Simulation summary

Q: What does r2SCAN give for Na4Ga3Si3O12Cl sodalite (remark: signs depend on the cell's orientation)?
A: The piezoelectric modulus e14 is 0.20 C m⁻².

Q: What does r2SCAN give for CaAl12O19 (space group P63mc, #186) (remark: signs depend on the cell's orientation)?
A: The piezoelectric modulus e15 is -0.30 C m⁻², the piezoelectric modulus e31 is -0.07 C m⁻² and the piezoelectric modulus e33 is 0.84 C m⁻².

Task: estimate the r²SCAN+rVV10 and r²SCAN result for MgCd4Se5 (space group I-4) (remark: signs depend on the cell's orientation).
Answer: piezoelectric modulus e14 0.18 C m⁻², piezoelectric modulus e15 0.13 C m⁻², piezoelectric modulus e31 0.14 C m⁻² and piezoelectric modulus e36 0.18 C m⁻²

Q: What does r2SCAN give for Pr4O4Se3 (space group Amm2, #38) (remark: signs depend on the cell's orientation)?
A: The piezoelectric modulus e15 is 1.24 C m⁻², the piezoelectric modulus e24 is -0.02 C m⁻², the piezoelectric modulus e31 is 0.19 C m⁻², the piezoelectric modulus e32 is -0.08 C m⁻² and the piezoelectric modulus e33 is 0.02 C m⁻².